DFT results

1. Si2H6* → SiH3SiH2* + H* on Cl-precovered, Si-terminated tetragonal MoSi2(112) (4.8 Cl/nm²), in-plane cell area 1.24 nm²: optB88-vdW//rev-vdW-DF2 (remark: not checked against measurements; the surface itself rearranges; the layer rearranges into a higher form than its reference, and a lower one may exist) reaction energy (each species adsorbed separately) -0.32 eV
2. loss of one H atom from adsorbed CH3C(CH)(CH2)NH2 to the Pt(111) surface, leaving CH3C(C)(CH2)NH2* and H*: r2SCAN+rVV10//rev-vdW-DF2 (remark: not checked against measurements) reaction energy (each species adsorbed separately) -0.07 eV